First-principles data

crystal; symmetry; case; method; remark; theoretical band gap [eV]
aluminium monotelluride (AlTe); R-3m; (0001) plane strained biaxially by -1.5%; HSE06+D3(BJ); -; 1.62
marcasite-type osmium dinitride; -; -; HSEsol; -; 0.00
digold sulfide (Au2S); P21/m; -; GGA-PBEsol; -; 0.00
ordered Sc0.6Al0.4N; R-3m; (0001) plane strained biaxially by +2%; evGW0@r2SCAN; -; 1.76
Cd2InLiS4; I-42m; -; HISS; -; 3.24
H4SnNI3; R3; on the lattice of H4SnNBr3; sX-LDA; -; 0.00
F; P63/m; -; HSE06+D3; doubtful: two programs disagree under rVV10; 6.72
LaCuTe; P-6m2; -; HSE06 hybrid DFT; -; 0.00